Simulation summary

Crystal  Case  Method  Remark  Thermodynamic threshold energy at 0 K [eV]
Y(SH)⁻ + SH channel of dissociative attachment to Y(SH)₂ in the gas phase  -  CCSD(T)//ωB97X-D3(BJ)  not checked against measurements  2.93
reaction HCOOH(g) + e⁻ → HOCO⁺(g) + H(g) + 2e⁻  parent molecule: formic acid  CCSD(T)//ωB97X-D3(BJ)  -  12.25
electron capture by gaseous Ge(OAc)₂ with loss of OAc and rearrangement of the resulting Ge(OAc)⁻ ion  -  B2GP-PLYP-D3(BJ)//ωB97X-D3(BJ)  not checked against measurements  3.45
gas-phase DEA reaction ZrI₄ + e⁻ → ZrI₃ + I⁻  -  ωB97M-V//ωB97X-D3(BJ)  not checked against measurements  0.28
the gas-phase dissociative ionization e⁻ + WCp2 → WCp⁺ + Cp + 2 e⁻  -  PBE0-D3(BJ)//ωB97X-D3(BJ)  not checked against measurements; a ground state's spin is unsure  12.06
gas-phase ion-pair formation e⁻ + TiCl2(OEt) → TiCl(OEt)⁺ + Cl⁻ + e⁻  -  B2GP-PLYP-D3(BJ)//ωB97X-D3(BJ)  not checked against measurements  8.24
gas-phase DEA reaction IrF₃ + e⁻ → IrF₂ + F⁻  -  B2GP-PLYP-D3(BJ)//ωB97X-D3(BJ)  not checked against measurements  -0.31
the gas-phase dissociative ionization e⁻ + IrCl3(NH2) → IrCl3⁺ + NH2 + 2 e⁻  -  ωB97M-V//ωB97X-D3(BJ)  not checked against measurements; a ground state's spin is unsure  12.12
gas-phase dissociative electron attachment e⁻ + MoMeCl3 → MoCl3⁻ + CH3  -  B2GP-PLYP-D3(BJ)//ωB97X-D3(BJ)  not checked against measurements  -0.07
gas-phase dissociative ionization e⁻ + Ru(acac) → Ru + acac⁺ (rearranged) + 2 e⁻  acac: acetylacetonato  CCSD(T)//ωB97X-D3(BJ)  not checked against measurements; a ground state's spin is unsure; an atom's spin-orbit lowering may be too small  11.69
gas-phase ion-pair formation e⁻ + SiMe2(NHSiMe3) → SiMe2⁻ + NHSiMe3⁺ (rearranged) + e⁻  -  CCSD(T)//ωB97X-D3(BJ)  not checked against measurements  8.96
gas-phase dissociative ionization e⁻ + AsPhCl2 → AsPhCl + Cl⁺ + 2 e⁻  -  PBE0-D3(BJ)//ωB97X-D3(BJ)  not checked against measurements  16.14